{"compound": "MnPt₄Cu₃ (114) surface", "space_group": "I4/mmm, tetragonal", "method": "r²SCAN", "*H₂O adsorption energy ΔE from r2SCAN [eV]": -0.61, "*NH₃ adsorption energy ΔE from r2SCAN [eV]": -0.95, "r²SCAN relative adsorption energy ΔΔE_ads(H₂O − NH₃) [eV]": 0.345}